crystal; symmetry; theory; remark; result
Mg2CoZn2Hg; C2/m; LDA; -; mean density of states in a window of roughly ±0.2 eV centred on EF 0.516 states/eV per atom
B4P3Sb; #156; r²SCAN; -; lowest optical phonon frequency at Γ (imaginary shown as negative) 110.5 1/cm
Sn4S3SeTe4; #156; HSEsol+SOC; -; calculated energy gap 0.0 eV
Rb2NbSeCl5; #107; HLE16; doubtful; average electron effective mass 3.83 m_0